First-principles data

HSE06 on r²SCAN geometries predicts that an H atom (neighbours Ga at 1.62 Å (which has 3 O), In at 2.21 Å (5 O); nearest O at 2.58 and 2.97 Å) at an O vacancy holding one H (charge +1; as H on metal; the missing O was bonded to 2 In and 1 Ga; nearest metals Ga at 1.8 Å, In at 2.2 Å, In at 3.0 Å, Ga at 3.7 Å and Ga at 3.7 Å) in non-crystalline InGaZnO4 (remark: such values missed their lab check, which had only other elements; a learned potential made the glass) has a quadrupolar coupling C_Q(²H) of 0.062 MHz and a quadrupole asymmetry parameter η of 0.35.